DFT results

| formula | space group | case | theory | remark | result |
|---|---|---|---|---|---|
| an O vacancy in amorphous In-Ga-Zn oxide (In:Ga:Zn = 1:4:1) | - | 174-atom sample no. 8, Fermi level at the conduction band minimum, against ½O2 | HSE06 hybrid DFT | a learned potential made the glass; not checked against measurements | E_form,min + E_mig (long-range), charge +2 4.20 eV |
| reaction CCCC* → CCC* + C* on the Si-terminated tetragonal MoSi2(112) surface | - | - | harmonic transition-state theory on optB88-vdW//rev-vdW-DF2 | the same calculation in rev-vdW-DF2 missed its lab check on barriers; the surface itself rearranges | log10 of the reverse reaction rate per site in s⁻¹ at unit coverages and 300 °C 0.8 |
| the product complex of the gas-phase reaction Al(CH3CH(CH3)O)(CH3)2 + B(OH)(OSiH3)2 → Al(OB(OSiH3)2)(CH3)2 + CH3CH(CH3)OH | - | singlet; second reactant: a molecular model of boron's hydroxyl; surface modeled: silica | ωB97M-V//ωB97X-D3(BJ) | not checked against measurements | H − H(separated reactants) at 298 K -137.0 kJ mol⁻¹ |
| hafnon (HfSiO4) | - | oxygen vacancy, spin state with total moment 1 μB for defect charge +1 and 0 μB for defect charge 0 | HISS | one charge is never the lowest (negative U); this method missed its lab check | donor level (+/0) above Ev 3.80 eV; donor level (+/0) below Ec 4.41 eV |
| amorphous Al2O3 with 7.2 OH per nm² | - | C atom (bonded to 2 H and 2 C; C-C 1.48 to 1.52 Å) of intact adsorbed butanal, coverage 0.90 per nm² | r²SCAN on r²SCAN+rVV10 geometries | one small patch, and a learned potential made the glass; the surface is metastable, as it has a lower form | net Bader charge of the carbon atom in the ground state 0.01 e |
| SiH4/amorphous InGaZnO4 adsorption system with a bare substrate | - | adsorbed without dissociation, 0.86/nm² | r²SCAN+rVV10 | one small patch, and a learned potential made the glass; at best metastable, as a reacted form is lower in r2SCAN+rVV10 | surface preparation energy (distortion to the adsorption geometry) 0.07 eV; distortion energy of the adsorbate, E_dist,ads 0.08 eV; interaction energy between the deformed adsorbate and the deformed surface -0.77 eV; non-local van der Waals contribution to the adsorption energy -0.17 eV; ΔZPVE upon adsorption 0.06 eV; maximum harmonic frequency of the adsorbate 2314 cm-1 |
| diamond cubic Si | Fd-3m | vacancy of Si, net spin 1 μB at charge +1 and 0 μB at charge 0 | HSE06 hybrid DFT | the spin is unsure; a lower electronic state was found; may be wrong, to judge by measurements; from an extrapolated curve; such values missed their lab check | relaxation energy in charge state +1, from the equilibrium geometry of charge state 0 0.32 eV; Huang-Rhys parameter for charge state +1, from the relaxed geometry of charge state 0 23 |
| dried amorphous SiO2 substrate with exposed, strained silicon sites and 1.4 × 10¹⁴ free OH groups per cm² | - | C atom (in C2H4O; bonded to H, O and C, and to O of the surface) of reacted MeCHO (inserted into a surface Si-O bond), surface coverage 0.69 nm⁻² | r²SCAN+rVV10 | one small patch, and a learned potential made the glass; the surface is metastable, as it has a lower form; other products may be lower | bonded C–H distance 1.10 Å; bonded C–O distance 1.43 Å; bonded C–C distance 1.50 Å; d(C–O_surf) 1.41 Å; z coordinate relative to the highest non-hydrogen atom of the slab without adsorbate -0.6 Å |
| Al(CH3)I2* → Al(CH3)I* + I* on Mo(111) | - | - | r²SCAN+rVV10//rev-vdW-DF2 | this method puts whole depositions too far uphill | ΔE_rxn (species adsorbed separately) -0.65 eV |
| a-InGaZnO (In:Ga:Zn = 2:1:1) | - | In atom (bonded to 6 O; 3.98 Å from the defect) at an O vacancy holding one H (charge -1; as H on metal; the missing O was bonded to 2 Ga and 1 Zn; nearest metals Ga at 1.7 Å, Ga at 1.9 Å, Zn at 2.4 Å, Ga at 2.6 Å and Ga at 3.7 Å) | LAK on r²SCAN geometries | such values missed their lab check, which had only other elements; a learned potential made the glass; the structure isn't a minimum in HSE06; metals trap two of the electrons, and in HSE06 such forms are almost never as stable as charge +1 | ¹¹⁵In quadrupolar coupling constant C_Q -125 MHz |
| ScAl | Pm-3m | jump of one host Al atom into a neighboring Al vacancy, 3.37 Å jump with fractional vector 1, 0, 0 | DFT (PBEsol) | not checked against measurements; may depend on the cell's size; the crystal distorts easily, so it may depend on the cell | migration energy Em 2.57 eV |
| amorphous HfO2 at 6.7 OH per nm² with surface O-MoO2Cl* formed via O-H* + MoO2Cl2 → O-MoO2Cl* + HCl | - | H2 adsorbed, 1.19 nm² surface unit cell | HSE06-D3(BJ)//r²SCAN+rVV10 | not checked against measurements; one patch of a glass that a learned potential made | molecular adsorption energy, E(surface + molecule) − E(surface) − E(molecule) -0.14 eV |